First-principles data

formula; space group; theory; remark; E_f [eV per atom]
monoclinic MnAu₆CdAg; Cm; r²SCAN; doubtful: it includes the strain energy of another functional's geometry; -0.2
monoclinic IrN₂ (iridium pernitride); P2₁/c; PBEsol; -; 0.2
Zn5SeTe4; I-4; r²SCAN; -; -0.6
monoclinic Hf₂TiSe₄Te₂; C2/m; rVV10; -; -1.0
Au4Zn; R-3m; r2SCAN+SOC; doubtful: it includes the strain energy of another functional's geometry; -0.1
Sc2Fe4SiGeC2; Amm2; rSCAN; doubtful: it includes the strain energy of another functional's geometry; -0.3
monoclinic Sc₄Te₄Se; C2/m; HSE06; doubtful: it includes the strain energy of another functional's geometry; -1.5
rhombohedral Pt₆TeSe₅; R32; PBEsol; -; -0.1
tetragonal OsAl₂; I4/mmm; HSE06; doubtful: it includes the strain energy of another functional's geometry; -0.7
MnRu5Al4; P4/mmm; PBEsol; -; -0.5
YCo2AlC; Cmcm; PET-OMat-S (machine-learned potential); -; -0.4
tetragonal La₂Ni₂Sn; P4/mbm; HSE06; doubtful: it includes the strain energy of another functional's geometry; -0.6
monoclinic Ti₂MnSeS₅; Cm; r²SCAN; doubtful: it includes the strain energy of another functional's geometry; -1.2
triclinic PtCu₄Ni₂; P1̄; N12; doubtful: it includes the strain energy of another functional's geometry; -0.1
cubic Au₄Al; P2₁3; MACE-MPA-0 (machine-learned potential); -; -0.2
tetragonal Ag₃Cu₇; P4/mmm; optPBE-vdW; doubtful: it includes the strain energy of another functional's geometry; 0.1
orthorhombic Y₂Ni₈SiGe; Immm; PET-OMat-S (machine-learned potential); -; -0.6
Mo3TeSSe4; Cm; PET-MAD-S 1.6 (machine-learned potential); doubtful: it includes the strain energy of another functional's geometry; -0.7
tetragonal BaMgPt₂Al; I4̄m2; PBEsol; -; -0.8
Li2CaMgBr6; R3; PBEsol; -; -1.8
trigonal Ga₃AlP₂Sb₂; P3m1; PBEsol; -; -0.2
orthorhombic ScBiO₃; Pnma; SevenNet-l3i5 (machine-learned potential); -; -2.4
hexagonal Ti₄SiC₂As; P6̄m2; LDA; doubtful: it includes the strain energy of another functional's geometry; -1.0
trigonal Al₃B₃As₄Sb₂; P3m1; r²SCAN; -; 0.0